{"compound": "IrCoSi2", "space_group": "P21", "system": "(001) surface, 13.9 Å film", "method": "GGA-PBE", "surface energy per unit area [J/m2]": 1.50}
{"compound": "orthorhombic TaW", "space_group": "Cmmm, #65", "system": "(010) surface, 9.3 Å thin film", "method": "GGA-PBE", "WF [eV]": 4.76}
{"compound": "wurtzite AlN", "space_group": "P63mc", "system": "Ge substituting for Al, under -0.5% of biaxial strain in the (0001) plane, 1 in 18", "method": "GGA-PBEsol", "lattice parameter a [Å]": 3.098, "c-axis lattice parameter [Å]": 5.053, "mean distance between the dopant and its 4 nearest neighbours [Å]": 1.996, "relative change in mean atomic volume [%]": 1.101}
{"compound": "WMo₂Si₆", "system": "(001) surface slab, approximately 10 Å in thickness, {100}-oriented with respect to the parent tetragonal axes", "method": "GGA-PBEsol", "N(E) within ~0.2 eV of E_F [states/eV per atom]": 0.493}